DFT results

We ran PBEsol on a two-dimensional crystal of NbSI2 and found that its VBM depth below vacuum is 5.2 eV.

When a two-dimensional crystal of Bi3Sb3SeS2Te6 is calculated with LDA (remark: doubtful), the VBM depth below vacuum is 5.1 eV.